| crystal | symmetry | method | plasma energy ħω_p [eV] | √⟨v_F²⟩ [×10⁵ m/s] | ρλ [×10⁻¹⁶ Ω m²] |
|---|---|---|---|---|---|
| Mg3AuN | Pm-3m | r2SCAN | 5.13 | 7.74 | 15.4 |